Computed values

We ran PBEsol against the same structure on LaIrP (I4_1md) (compare: structure) and found that its energy in PBEsol above the lower structure in its try's report is 27 meV per atom.